With DFT-r2SCAN, we obtain for Ni on an Al site at the Σ7 (321)[-111] symmetric tilt grain boundary of CsCl-structured RuAl (solute coverage of one atom per 1.00 nm²) (remark: not checked against measurements) a ΔE_seg for the lowest-energy segregation site, bulk RuAl substitutional reference (negative = attractive) of -0.27 eV. With DFT-r2SCAN, we obtain for Mo_Al at the RuAl(110)/α-quartz SiO2(0001) coincidence interface with O-terminated SiO2 (solute at an Al site, 0.6 Å from the interface plane, 1.26 nm² of interface per solute atom, matching 10:6 surface unit cells, rotated 0°, SiO2 at 1.1% and -1% strain) (remark: not checked against measurements; an idealized interface, with no sites tried inside the SiO2; the partner has distorted; may not be fully relaxed; the host has moments that may be an artifact; the interface was relaxed in a higher electronic state) an E_seg relative to a substitutional site in bulk RuAl (negative if bound) of 1.05 eV.